Simulation summary

formula & space group & case & theory & result \\
\hline
MgVO$_{5}$As & P2$_{1}$2$_{1}$2$_{1}$, no. 19 & 600 K & r2SCAN meta-GGA & phonon frequency at which cumulative κ$_{lat}$ reaches 50% of the total 71 cm⁻¹; phonon frequency at which cumulative κ$_{lat}$ reaches 90% of the total 366 cm⁻¹ \\
MgEuH$_{4}$ & Cmc2$_{1}$, no. 36 & - & r2SCAN meta-GGA & centroid of the Eu-projected phonon DOS 86 cm⁻¹; centroid of the Mg-projected phonon DOS 255 cm⁻¹; centroid of the H-projected phonon DOS 920 cm⁻¹ \\
HgMg$_{2}$Te$_{3}$ & Cc, no. 9 & - & HSE06 with spin–orbit coupling & intrinsic S at T = 900 K (DOS scattering model) -992 μV K⁻¹ \\
CrAuSe$_{4}$ & P2/m, no. 10 & 600 K & r2SCAN meta-GGA & median group velocity v$_{g}$ of the heat carriers in the direction of maximum thermal conductivity 1.7 km s⁻¹; median phonon lifetime (heat-carrying modes, κ$_{max}$ direction) 15 ps \\
AlCdAsSe & R3m, no. 160 & - & r2SCAN meta-GGA & dE_g/dT due to thermal expansion at room temperature -0.08 meV/K; band gap shift due to zero-point lattice expansion -21 meV; thermal expansion (TE) correction to the static-lattice bandgap at room temperature -31 meV \\
scandium(III) sulfide & C2/m, no. 12 & electrons in the conduction band & r2SCAN with spin–orbit coupling & thermoelectric power (TEP) at 600 K with doping of 1e+18 per cubic centimetre -615 μV K⁻¹; thermoelectric power (TEP) at 600 K with doping of 1e+19 per cubic centimetre -418 μV K⁻¹; thermoelectric power (TEP) at 600 K with doping of 1e+20 per cubic centimetre -227 μV K⁻¹; thermoelectric power (TEP) at 600 K with doping of 1e+21 per cubic centimetre -71 μV K⁻¹ \\
ScRbS$_{2}$ & R$\bar{3}$m, no. 166 & valence-band holes & HSE06 with spin–orbit coupling & thermoelectric power (TEP) at room temperature with doping of 1e+18 per cubic centimetre 516 μV K⁻¹; thermoelectric power (TEP) at room temperature with doping of 1e+19 per cubic centimetre 324 μV K⁻¹; thermoelectric power (TEP) at room temperature with doping of 1e+20 per cubic centimetre 165 μV K⁻¹; thermoelectric power (TEP) at room temperature with doping of 1e+21 per cubic centimetre 41 μV K⁻¹ \\
WCrBiO$_{6}$ & P4$_{2}$nm, no. 102 & - & r2SCAN+U & centroid of the Bi-projected phonon DOS 107 cm⁻¹; centroid of the Cr-projected phonon DOS 287 cm⁻¹; centroid of the W-projected phonon DOS 192 cm⁻¹; centroid of the O-projected phonon DOS 428 cm⁻¹ \\